Task: estimate the SCAN+rVV10 result for Fe₂Ca₂N₃ [C2/m].
Answer: near-Fermi-level density of states (DOS, window half-width ≈ 0.2 eV) 0.667 states/eV per atom

Task: estimate the TASK result for SnCuSb₂ [I4̄2d].
Answer: near-Fermi-level density of states (DOS, window half-width ≈ 0.2 eV) 0.489 states/eV per atom

Q: What does TM give for Au6BBi2 [Fm-3m] (remark: doubtful)?
A: The near-Fermi-level density of states (DOS, window half-width ≈ 0.2 eV) is 0.380 states/eV per atom.

Q: What does HSE06 give for MoWY₂Si₂C [Cm] (+1% [001] uniaxial strain)?
A: The near-Fermi-level density of states (DOS, window half-width ≈ 0.2 eV) is 0.148 states/eV per atom.

Task: estimate the LDA (VWN) result for Ru5Co3PtNi [P4mm] (on the lattice of Fe5Co3PtNi).
Answer: near-Fermi-level density of states (DOS, window half-width ≈ 0.2 eV) 1.302 states/eV per atom, spin polarization around the Fermi energy -16.45 % and largest on-site spin moment 0.861 μB

Task: estimate the PBEsol result for PtGe (platinum monogermanide) [P6̄m2].
Answer: near-Fermi-level density of states (DOS, window half-width ≈ 0.2 eV) 0.197 states/eV per atom and Fermi-surface average of v_F 5.006 10⁵ m/s

Q: What does mBEEF give for TiSc₂MgO [P4/mmm]?
A: The near-Fermi-level density of states (DOS, window half-width ≈ 0.2 eV) is 0.733 states/eV per atom.

Task: estimate the r2SCAN-L result for B₂Al₂NP₃ [P3m1] (+0.5% [112̄0] uniaxial strain).
Answer: near-Fermi-level density of states (DOS, window half-width ≈ 0.2 eV) 0.033 states/eV per atom